Computed values

H at the Σ11 (113)[1-10] symmetric tilt grain boundary in bcc Mo, 1.01 solute atoms per nm² / PBEsol (remark: the same calculation in r2SCAN missed its lab check) / ΔE_seg of the lowest-energy segregation site vs. the most stable bulk Mo site (negative = favourable): -1.00 eV